near-interface V_As–S defect at Al₂O₃ on the cation-terminated In₀.₅Ga₀.₅As(001) surface, 2.0 Å into the In0.5Ga0.5As from interface 1, the upper cation-terminated (001) face of In0.5Ga0.5As against Al2O3 by HSE06 (remark: one site in one model; includes a wider rearrangement of the stack; not checked against measurements) → passivation reaction energy (negative if exothermic) exchanging atoms with orthorhombic S8 (Fermi level at mid-gap of In0.5Ga0.5As) -2.24 eV, passivation reaction energy (negative if exothermic) from H2S, releasing H2 (Fermi level at mid-gap of In0.5Ga0.5As) -1.81 eV
normal Si–Si bond plus one extra S atom near the interface of SiO₂ with Si₀.₅Ge₀.₅(001) pseudomorphically strained to Si, 1.6 Å into the Si0.5Ge0.5 from interface 1 by HISS (remark: one site in one model; not checked against measurements) → passivation reaction energy (negative if exothermic) exchanging atoms with orthorhombic S8 (Fermi level at mid-gap of Si0.5Ge0.5) -0.83 eV, passivation reaction energy (negative if exothermic) from H2S, releasing H2 (Fermi level at mid-gap of Si0.5Ge0.5) -0.33 eV